First-principles data

According to r2SCAN meta-GGA, W$_{64}$B$_{20}$N$_{16}$, amorphous phase (spin-restricted, neighbours counted up to 0.45 Å beyond the summed covalent radii) (remark: a learned potential made the glass) has an average CN of N around W of 1.29 and an average W–W coordination number of 10.75.